Simulation summary

monoclinic BaSrH3I [C2/m], with the lattice vectors of BaSrH3Br | HISS+SOC | calculated bandgap energy: 3.4 eV
hexagonal BaAgSi [P63/mmc], with the lattice vectors of BaCuSi | HSE12s+SOC | calculated bandgap energy: 0.0 eV
antiperovskite Ca3NSb, 3 GPa | HSE06@PBE | calculated bandgap energy: 1.3 eV
orthorhombic ordered Rb0.5K0.5AuSe [Amm2] | RS-DDH | calculated bandgap energy: 3.2 eV
orthorhombic Ba2Pt2RhAuB4 [C222] | LDA | calculated bandgap energy: 0.0 eV
tetragonal CrRh4 [I4/mmm] | HSE06 | calculated bandgap energy: 0.0 eV
tetragonal ZrHfMo [I4mm] | optB88-vdW | calculated bandgap energy: 0.0 eV
cubic NaYRuH6 [F-43m], biaxial ε∥ = -2.4%, (111) plane | HSE06 | calculated bandgap energy: 4.0 eV
orthorhombic KTlGeCl5Br [Imm2] | HSE06 | calculated bandgap energy: 2.7 eV
orthorhombic Rb2PdO2 [Immm] | HSE06 | calculated bandgap energy: 3.0 eV
rhombohedral SrIn2PbCl6 [R3] | LDA | calculated bandgap energy: 3.0 eV
trigonal SrBi2O6 [P-31m], biaxial ε∥ = +4.5%, (10-10) plane | HSE06 | calculated bandgap energy: 2.7 eV; vs experimental value: unstrained SrBi2O6 (P-31m): optical gap 1.93 eV (diffuse reflectance)
CsPbBiI6 [P312] | TASK | calculated bandgap energy: 3.7 eV
GeH4 [C2/c], at 8 GPa | r2SCAN+rVV10 | calculated bandgap energy: 4.2 eV
trigonal ZrSn2S5Se [P3m1], biaxial ε∥ = +1.6%, (0001) plane | GLLB-SC | calculated bandgap energy: 1.9 eV
monoclinic Ag3AlGa2O6 [C2/m], [001] axis strained uniaxially by +2% | QSGW | calculated bandgap energy: 3.1 eV
cubic Na3TeF [Pm-3m], 2 GPa | GW (G0W0@LDA) | calculated bandgap energy: 4.1 eV
TaW2Ti [Imm2], on the lattice of TaW2Mo | HSE06 | calculated bandgap energy: 0.0 eV
rhombohedral perovskite KNbO3, sheared by +4.5% between the [11-20] and [1-100] axes | r2SCAN | calculated bandgap energy: 2.5 eV
monoclinic Ca2OBrI [C2/m] | PBEsol | calculated bandgap energy: 3.8 eV
GeBiTe3 [R-3] | SCAN+rVV10 | calculated bandgap energy: 0.4 eV
orthorhombic ordered MoAs0.5P0.5 [Imm2] | HISS | calculated bandgap energy: 0.0 eV
ScTaO2 [R3m] | HSE06 | calculated bandgap energy: 0.0 eV
monoclinic Ca3Al2As4 [C2/c], biaxial ε∥ = -2.4%, (010) plane | PBEsol | calculated bandgap energy: 0.8 eV